r2SCAN meta-GGA run on YbAu3 in Pmmn, (001) surface, 5.2 Å film (remark: 4f levels left out) finished: calculated band gap = 0.00 eV